Computed values

Compound, Space group, Theory, Formation energy [eV atom⁻¹]
MnNiF4, No. 65, DFT (PBEsol), -2.0